According to r2SCAN meta-GGA, TaVCrRu (space group P4mm) has a CIE 1976 lightness of 81, an a* value of 0.00, a CIELAB b* of 2 and a colour coordinate C* (CIELAB) of 2.
According to r2SCAN meta-GGA, La3Rh4Ge2 (space group C2/m) has a CIE 1976 lightness of 78, an a* value of 1, a CIELAB b* of 3 and a colour coordinate C* (CIELAB) of 3.
At the r2SCAN meta-GGA level, La₂CoN₃ (space group No. 71) shows a CIE 1976 lightness of 61, an a* value of 1, a CIELAB b* of 0.00 and a colour coordinate C* (CIELAB) of 1.
At the r2SCAN meta-GGA level, Ni₃Cu₂Zn₄ (space group No. 12) shows a CIE 1976 lightness of 80, an a* value of 2, a CIELAB b* of 8 and a colour coordinate C* (CIELAB) of 9.
According to r2SCAN meta-GGA, Y₃MgAg₂ (space group No. 123) has a CIE 1976 lightness of 76, an a* value of 0.00, a CIELAB b* of 5 and a colour coordinate C* (CIELAB) of 5.
According to r2SCAN meta-GGA, ScZrAl (space group No. 107) has a CIE 1976 lightness of 79, an a* value of -5, a CIELAB b* of 8 and a colour coordinate C* (CIELAB) of 10.
At the r2SCAN meta-GGA level, Sc₂FeCu (space group No. 123) shows a CIE 1976 lightness of 73, an a* value of 0.00, a CIELAB b* of 5 and a colour coordinate C* (CIELAB) of 5.
According to r2SCAN meta-GGA, ScGe (space group No. 141) has a CIE 1976 lightness of 74, an a* value of 0.00, a CIELAB b* of 0.00 and a colour coordinate C* (CIELAB) of 0.00.
According to r2SCAN meta-GGA, Hf₃In (space group No. 139) has a CIE 1976 lightness of 79, an a* value of -3, a CIELAB b* of 0.00 and a colour coordinate C* (CIELAB) of 3.
According to r2SCAN meta-GGA, ScPtCu₄ (space group No. 216) has a CIE 1976 lightness of 76, an a* value of 0.00, a CIELAB b* of -7 and a colour coordinate C* (CIELAB) of 7.
According to r2SCAN meta-GGA, LaZn2Al4 (space group Cmmm) has a CIE 1976 lightness of 87, an a* value of 1, a CIELAB b* of 1 and a colour coordinate C* (CIELAB) of 2.
According to r2SCAN meta-GGA, Y2RuZn2 (space group Immm) has a CIE 1976 lightness of 75, an a* value of 2, a CIELAB b* of 0.00 and a colour coordinate C* (CIELAB) of 2.
At the r2SCAN meta-GGA level, MnAuZn (space group No. 189) shows a CIE 1976 lightness of 84, an a* value of 1, a CIELAB b* of 8 and a colour coordinate C* (CIELAB) of 8.
At the r2SCAN meta-GGA level, CaTa4S8 (space group P63/mmc) shows a CIE 1976 lightness of 59, an a* value of 0.00, a CIELAB b* of -3 and a colour coordinate C* (CIELAB) of 3.
At the r2SCAN meta-GGA level, TiNi2ZnAl4 (space group I4/mmm) shows a CIE 1976 lightness of 75, an a* value of 0.00, a CIELAB b* of 1 and a colour coordinate C* (CIELAB) of 1.
At the r2SCAN meta-GGA level, Pd₃Au₄Bi (space group No. 139) shows a CIE 1976 lightness of 83, an a* value of 0.00, a CIELAB b* of 5 and a colour coordinate C* (CIELAB) of 5.
At the r2SCAN meta-GGA level, Y₄Pd₂Ag (space group No. 166) shows a CIE 1976 lightness of 73, an a* value of 4, a CIELAB b* of 13 and a colour coordinate C* (CIELAB) of 14.
At the r2SCAN+rVV10 level, Y₈BTe₃Se₃ (space group No. 166) shows a CIE 1976 lightness of 62, an a* value of 4, a CIELAB b* of 7 and a colour coordinate C* (CIELAB) of 8.
At the r2SCAN meta-GGA level, Y6Pt13Al4 (space group Im-3m) shows a CIE 1976 lightness of 74, an a* value of 0.00, a CIELAB b* of 6 and a colour coordinate C* (CIELAB) of 6.
At the r2SCAN meta-GGA level, AgSbSe2 (space group I41/amd) shows a CIE 1976 lightness of 81, an a* value of 2, a CIELAB b* of -2 and a colour coordinate C* (CIELAB) of 2.
At the r2SCAN meta-GGA level, Sc₂Al₃Ge (space group No. 166) shows a CIE 1976 lightness of 83, an a* value of 0.00, a CIELAB b* of 2 and a colour coordinate C* (CIELAB) of 2.
According to r2SCAN meta-GGA, La2Ru2Zn2C (space group C2/m) has a CIE 1976 lightness of 78, an a* value of 0.00, a CIELAB b* of -1 and a colour coordinate C* (CIELAB) of 1.
At the r2SCAN+rVV10 level, NbTe₄ (space group No. 124) shows a CIE 1976 lightness of 72, an a* value of -1, a CIELAB b* of -1 and a colour coordinate C* (CIELAB) of 1.
According to r2SCAN+rVV10, LuPo (space group No. 225) has a CIE 1976 lightness of 70, an a* value of 6, a CIELAB b* of 39 and a colour coordinate C* (CIELAB) of 40.